First-principles data

## an isolated pair of neutral Zn and Pd atoms, lowest electronic state found, relative to the separate atoms
scalar-relativistic Hartree-Fock results
remark: not checked against measurements
interaction energy at a separation of 1.3 Å: 39.70 eV
interaction energy at a separation of 1.4 Å: 24.94 eV
interaction energy at a separation of 1.5 Å: 15.57 eV
interaction energy at a separation of 1.6 Å: 9.608 eV
interaction energy at a separation of 1.8 Å: 3.395 eV
interaction energy at a separation of 2 Å: 0.930 eV

## CuAl (space group No. 12), Al interstitial, lattice parameter β = 125 deg
r2SCAN meta-GGA results
remark: not checked against measurements; its lowest form is Al on Cu's site plus Cu interstitial
activation volume of migration along the b axis: 0.1 Å³
harmonic transition state theory (hTST) attempt frequency for jumps along b: 9.6 THz
magnitude of the imaginary frequency at the saddle point along b: 1.7 THz

## aqueous-phase H2O2 oxidation of the SiF3-SiH3 cluster model of Si at its Si-Si bond, 3 additional explicit water molecules, 1 M etchant, stepwise oxidation
ωB97M-V/SMD//B3LYP-D4 results
remark: this method missed its lab check
relative Gibbs energy of the pre-reactive complex (25 °C, separated reactants as zero): 25.8 kJ mol⁻¹
G_rel of the 1st TS (forming Si–O bond, 25 °C, zero at separated reactants): 32.8 kJ mol⁻¹
Gibbs free energy at 25 °C of adduct intermediate Int1 referenced to the infinitely separated reactants: 32.0 kJ mol⁻¹
ΔG(IM2) relative to isolated reactants (adduct, T = 25 °C): 28.9 kJ mol⁻¹
Gibbs energy of the third transition state relative to the separated reactants (Si-O forms, Si-Si breaks, O-O breaks and H transfer, 25 °C): 63.0 kJ/mol
Gibbs free energy of the product complex relative to the separated reactants at 25 °C: -521.9 kJ mol⁻¹

## bare copper(111), HfCl4 adsorbed on a full inhibitor layer of 1-octanethiol (bound by OctSH → C8H17S* + ½ H2; 6.1 per nm²), less one molecule per cell,, 1.48 nm² periodic slab, gas held at 10 Pa
transition-state theory on optB88-vdW//r2SCAN+rVV10 results
remark: not checked against measurements; with estimated vibrations
log10 θeq of the intact molecule at 250 °C, neglecting reactions: -6.1

## F-covered Mo(100) at a coverage of 5.1 F atoms/nm², starting from the clean surface, surface unit cell of 0.79 nm²
RPBE//r2SCAN+rVV10 results
remark: r2SCAN+rVV10 missed its lab check on level shifts; r2SCAN+rVV10's magnetism here may be an artefact
surface work function: 4.47 eV
work function change upon surface modification: 0.56 eV

## AlN(10-10), with one NH2 on each top Al and one H on each top N, band of the rock of NH2 bonded to Al (mixed with the wag of NH2 bonded to Al; the lower in wavenumber of 2 such; 4 modes per cell) at the reacting site after the step N-H* + HfCl4 → N-HfCl3* + HCl, 0.9 nm² cell
rev-vdW-DF2 results
remark: not checked against measurements; the product may have lower forms; less sure, as it couples to atoms that were held
IR band intensity per simulation cell (electric field along the surface normal): 1.6 km/mol

## amorphous SiO2 surface at a coverage of 4.1 OH per nm², adsorbed product of the step O-Si(nPr)(OMe)2* + H2O → O-Si(nPr)(OH)(OMe)* + MeOH (earlier: Si(nPr)(OMe)3 binds at O-H and loses OMe as MeOH), adsorption density 0.69 nm⁻²
r2SCAN on r2SCAN+rVV10 geometries results
remark: one small patch, and a learned potential made the glass; the surface is metastable, as it has a lower form; the product may have lower forms
adsorbate-induced vacuum level shift relative to the adsorbate-free surface: -0.04 eV

## otherwise Cl-covered Si(001)-2×1, reaction AsH3(g) → AsH2* + H* (dissociative adsorption) at the two atoms of one dimer (bare Si and bare Si), 2.36 nm² cell
r2SCAN+rVV10 results
transition-state interatomic distance of the As–Si bond made in the reaction: 2.40 Å
transition-state interatomic distance of the H–Si bond made in the reaction: 2.16 Å
transition-state interatomic distance of the As–H bond broken in the reaction: 1.63 Å
lower bound on the imaginary mode frequency at the first-order saddle point: 834 cm-1